Calculated properties

Within DFT-r2SCAN, the (101) surface of PtO [P42/mmc] is found to have a work function of 5.56 eV. RaAu2SiS4 [I222] was studied in DFT-r2SCAN, where its shear modulus equals 12 GPa and its Young's modulus equals 31 GPa. rhombohedral MgHfS3 [No. 148] was studied in DFT-r2SCAN, where its net moment equals 0.00 μB/atom. BaZnP2Se6 [P21] was studied in DFT-PBEsol, where its density equals 4.41 g/cm³ and its energy above competing phases equals 55 meV/atom. Within DFT-r2SCAN, Re3Cu3As4 [R-3] is found to have a bulk modulus of 141 GPa. Within r2SCAN+rVV10, a triclinic K2PrSbS4(001) slab [No. 2] is found to have a surface energy of 0.45 J/m2. Within DD-r2SCANH with spin-orbit coupling, orthorhombic SrCdO2 [No. 62] is found to have a calculated band gap of 2.81 eV. Within DFT-r2SCAN, tetragonal TeSe [No. 129] is found to have a volume of 32.2 Å³/atom. Within DFT-r2SCAN, Ni9In7Ga2 [P6/mmm] is found to have a plasma energy in r2SCAN of 4.89 eV, a phonon-limited resistivity at 77 K by Ziman's formula in r2SCAN of 1.70 μΩ cm, a Drude lifetime of the electrons at 300 K in r2SCAN of 19.6 fs, a rise of the phonon-limited resistivity with temperature at 300 K in r2SCAN of 0.359 % per K, a ratio of the highest to the lowest resistivity by direction of 5.94 and a phonon-limited resistivity at 300 K along the best direction of 4.64 μΩ cm. Cu2Ti3Nb2O12 [C2] was studied in DFT-HSE06, where its electronic permittivity equals 4.87, its lowest optical vibration at Γ equals 31 cm⁻¹ and its highest vibration at Γ, with the longitudinal shift equals 940 cm⁻¹. hexagonal TiBeC [No. 194] was studied in DFT-r2SCAN, where its phonon-limited resistivity at 300 K along the best direction in r2SCAN equals 9.51 μΩ cm, its ratio of the highest to the lowest resistivity by direction in r2SCAN equals 1.23, its phonon-limited resistivity at 77 K by Ziman's formula equals 0.39 μΩ cm, its rise of the phonon-limited resistivity with temperature at 300 K in r2SCAN equals 0.491 % per K, its Drude lifetime of the electrons at 300 K in r2SCAN equals 35.4 fs and its plasma energy in r2SCAN equals 3.69 eV. hexagonal beryllium selenide [No. 194] was studied in r2SCAN+rVV10, where its energy of formation equals -0.40 eV/atom.